First-principles data

formula & symmetry & system & method & energy of substitution [eV] \\
\hline
γ-InSe & - & Pt_{In} (site 2 of 2), 1 in 14 & rVV10 & 1.99 \\
HfTiGe2O8 & Pm & F substituting for O (site 7 of 8), 1 in 32 & r2SCAN & -0.06 \\